crystal & case & functional & remark & Et − Ev (0/-2), 4H-SiC [eV] \\
\hline
missing Si atom near the SiO₂/4H-SiC(11̄00) interface & distance to interface 1: 1.9 Å, within 4H-SiC, site coordination: 4 C & TASK & one site in one model; the defect moves or rebonds away from this site; a broken-symmetry spin state; the same calculation in HSE06 missed its lab check & 1.78 \\